{"formula": "AlN(0001) with three NH2 and one NH3 per four surface Al atoms", "case": "bis(dimethylamino)dimethylsilane adsorbed, 1.00 nm² periodic slab model", "xc": "transition-state theory on optB88-vdW//r2SCAN+rVV10", "remark": "not checked against measurements; the polar slab has an unscreened field", "E_a(molecular desorption, 250 °C) in the Arrhenius rate law [eV]": 0.65, "log10 of the molecular desorption rate constant in s⁻¹ at 150 °C": 9.9, "log10 of the molecular desorption rate constant in s⁻¹ at 250 °C": 11.4, "log10 of the molecular desorption rate constant in s⁻¹ at 350 °C": 12.4, "log10 of the molecular desorption rate constant in s⁻¹ at 450 °C": 13.1}
{"formula": "Cu on Ta's site in amorphous Ta50N32O18", "case": "mean over sites", "xc": "r2SCAN", "remark": "not checked against measurements; a learned potential made the glass; sites were chosen for an easy hop of the host's atom", "binding energy to a neighboring Ta vacancy (positive = attractive) [eV]": -0.36}
{"formula": "low-density a-InGaZnO4 model with ρ = 5.24 g·cm⁻³", "case": "O atom (bonded to 2 In, 1 Ga and 1 Zn; 2.68 Å from the defect) at an O vacancy (charge 0; the missing O was bonded to 2 In and 2 Zn; nearest metals In at 1.7 Å, Zn at 1.9 Å, In at 2.1 Å, Zn at 2.1 Å and Ga at 3.4 Å)", "xc": "r2SCAN", "remark": "not checked against measurements; a learned potential made the glass; with the core hole its sign may differ", "initial-state O 1s binding energy relative to the average for oxygen in the defect-free film [eV]": -0.08, "initial-state contribution to the O 1s binding energy shift, referenced to the same atom with no defect present [eV]": 0.05}
{"formula": "monoclinic ZrO2", "sg": "#14", "case": "substitutional Os impurity at the Zr site, overall spin moment 3 μB when the defect charge is +1, 2 μB when it is 0", "xc": "r2SCAN + one-dimensional multiphonon theory with HSE06 coupling", "remark": "from an extrapolated curve; other routes probably dominate; such values missed their lab check badly, and real capture can be far faster", "electron capture cross section by direct multiphonon emission at 300 K for the defect in charge state +1 [cm²]": 3.8e-19}
{"formula": "aqueous Si-C hydrolysis of low-k OSG (cluster model SiF3-CH3)", "case": "associative reaction in pure water with 2 more waters included explicitly", "xc": "B3LYP-D4/C-PCM", "remark": "this method missed its lab check", "rise in G at 25 °C evaluated between the same two points as the ωB97M-V barrier [kJ/mol]": 163.6}
{"formula": "RuO4 adsorbed at the hydroxylated (111) facet of bixbyite-structured Y2O3 bearing 3.1 bridging OH groups per nm²", "case": "not dissociated, surface concentration 0.52E14 cm-2", "xc": "r2SCAN+rVV10", "remark": "the gap nearly closes, so it's sensitive to the cell and method", "net Bader charge of the adsorbate [e]": -0.48, "vacuum level shift upon adsorption [eV]": 0.57}
{"formula": "thermal ALD of Ru on Ru(0001) from Ru(CH2CHCHCH2)(PhEt), then O2, then NH3", "case": "doses: 10 Pa for 2 s then 100 Pa for 10 s then 100 Pa for 10 s, with 5 s purges, PhEt: ethylbenzene", "xc": "a mean-field microkinetic model on optB88-vdW//rev-vdW-DF2 (worse than guessing on published processes)", "remark": "this model missed its lab check; the precursor already loosens a ligand as it lands; the model has no sink for the precursor's carbon, so any that stays limits growth; no sign that the precursor is stable", "T_max of the ALD window (temperature scan from 50 to 400 °C) [°C]": 400}
{"formula": "reaction between surface-bound SiI and H that leaves HI and Si adsorbed on a δ-Ni2Si(100) surface terminated by nickel (Miller indices for b < a < c)", "xc": "harmonic transition-state theory on RPBE//rev-vdW-DF2", "remark": "the surface itself rearranges; a lower path, on which other bonds change too, may exist", "log10 of the reverse rate coefficient in s⁻¹ per surface site at 300 °C, for unit coverages of the reacting species": 7.8}